Simulation summary

Formula; Case; Method; Remark; Result
hydroxylated m-HfO₂(-111) termination (per nm²: 2.3 terminal OH, 2.3 μ-OH, 2.3 H₂O); "surface O atom (bonded to 3 Hf, and to Mg of the adsorbate; 1.8 Å below the adsorbate-free surface's top heavy atom) beside the adsorbed product of the step O-H* + MgCp2 → O-Mg(C5H5)* + CpH, coverage 0.76 per nm²"; r2SCAN ΔSCF on r2SCAN+rVV10 geometries; "its lab check passed, but had no case like this; the product may have lower forms"; "core-level O 1s binding energy (from the vacuum level of the adsorbate-free surface, calibrated to one measured line) 534.63 eV; core-level O 1s binding-energy shift (relative to the substrate's own line) -0.11 eV; initial-state part of the O 1s shift (relative to the substrate's own line) -0.24 eV; final-state (screening) part of the O 1s shift (relative to the substrate's own line) 0.13 eV"
(101) face of alpha-cristobalite SiO₂ carrying 4.9 hydroxyls per square nanometre as single silanols; "surface O atom (bonded to Si, and to Cr of the adsorbate; 0.1 Å above the adsorbate-free surface's top heavy atom) beside the adsorbed product of the step O-CrO2Cl* + H2O → O-CrO2(OH)* + HCl (earlier: CrO2Cl2 binds at O-H and loses Cl as HCl), coverage 0.61 per nm²"; r2SCAN ΔSCF on r2SCAN+rVV10 geometries; "its lab check passed, but had no case like this; the product may have lower forms"; "core-level O 1s binding energy (from the vacuum level of the adsorbate-free surface, calibrated to one measured line) 537.60 eV; core-level O 1s binding-energy shift (relative to the substrate's own line) -0.37 eV; initial-state part of the O 1s shift (relative to the substrate's own line) 0.44 eV; final-state (screening) part of the O 1s shift (relative to the substrate's own line) -0.81 eV"
bare α-Al2O3(0001); "surface O atom (bonded to 3 Al, and to N of the adsorbate; 0.2 Å below the adsorbate-free surface's top heavy atom) beside intact adsorbed NH, coverage 0.73 per nm²"; HSE06 ΔSCF on r2SCAN+rVV10 geometries; -; "core-level O 1s binding energy (from the vacuum level of the adsorbate-free surface, calibrated to one measured line) 537.13 eV; core-level O 1s binding-energy shift (relative to the substrate's own line) 1.89 eV"